Within MACE-MPA-0 (machine-learned potential), orthorhombic TiZrPb2O6 (No. 25) (ε_biax = +2.25% in the (010) plane, all other strains zero) (remark: doubtful: it relaxed to a cell whose proportions differ from the given one's by over 8%) is found to have an energy relative to the unstrained cell of 7.478 meV/atom and a mean in-plane stress, positive in tension of 3.360 GPa.